[r2SCAN-D4//ωB97X-D3(BJ)] the gas-phase dissociative ionization e⁻ + Se(iPr) → Se⁺ + iPr + 2 e⁻ (remark: not checked against measurements): E_th (thermochemical, 0 K) = 12.22 eV
[optB88-vdW//rev-vdW-DF2] C(ads) on NiSi(111) with mixed Ni–Si termination and 13.0 Si(ads) per nm² already present, 1.16 nm² cell (remark: the same calculation in rev-vdW-DF2 missed its lab check on clean surfaces; the surface itself rearranges): E_form using CH4 gas and H2 gas as references = 2.25 eV, change in adsorption energy relative to the clean surface (positive = weaker binding) = 0.28 eV
[r2SCAN+rVV10] 4-atom Ru cluster on CH3-terminated Si(111), with one CH3 per top-layer Si atom, lowest form found, unreacted with the surface (remark: this method missed its lab check; may include a change of the surface itself; an atom lies within the surface; includes the cost of raising sunken adatoms to the surface; rests on an intact structure that is metastable against reacting with the surface): energy to remove one atom from the cluster as an isolated adatom = -0.86 eV
[ωB97M-V/SMD//B3LYP-D4 with 12 explicit outer waters and a learned potential's vibrations] aqueous conversion of [Bi(C2H8N2)(H2O)5]³⁺ (capped trigonal prismatic, singlet, ligand bound by 2 amine N) to [Bi(C2H9N2)(OH)(H2O)5]³⁺ (pentagonal bipyramidal, singlet, ligand bound by 1 amine N, protonated at amine N), balanced by liquid water; ligand, in any protonation state: ethylenediamine (remark: not checked against measurements; unsure by about 10 kJ/mol): standard Gibbs free energy change at 25 °C = 10.0 kJ mol⁻¹
[r2SCAN+rVV10] ZnO:Mg (4.17 cat%), layered hexagonal structure with the layers fixed flat, stress-free, one quasi-random Zn46Mg2O48 cell (remark: not checked against measurements): a-axis lattice parameter = 3.416 Å, c-axis lattice constant = 4.431 Å
[r2SCAN with semicore states] amorphous InGaZnO4 of low density (5.53 g/cm³), O atom (bonded to 2 In and 2 Zn at 1.90 to 2.21 Å), defect-free, quenched sample 2 (remark: such values missed their lab check; a learned potential made the glass): electric quadrupole coupling constant C_Q of the O-17 nucleus = -1.35 MHz
[PBEsol ΔSCF on r2SCAN+rVV10 geometries] bare RuAl(110), surface Ru atom (bonded to 6 Al and 4 Ru, and to P of the adsorbate; 0.1 Å above the adsorbate-free surface's top heavy atom) beside intact adsorbed PH3, coverage 1.00 per nm² (remark: its lab check passed, but had no case like this; its calibration, in a metal, may not carry over; at best metastable, as a reacted form is lower): binding energy of the Ru 3d5/2 photoemission line (zero at the Fermi level, calibrated using one measured line) = 278.92 eV
[RPBE//rev-vdW-DF2] reaction PhMe* → cyclo[C(CH2)CHCHCHCHCH]* + H* on Mo(110): activation energy from the adsorbed reactant = 0.33 eV, transition-state energy relative to the gas-phase reactant = -0.48 eV